Computed values

Crystal  Symmetry  Functional  Lowest zone-centre optic mode frequency (negative when imaginary) [cm⁻¹]
Nb2Si3C5  #156  MACE-MPA-0 (machine-learned potential)  37.22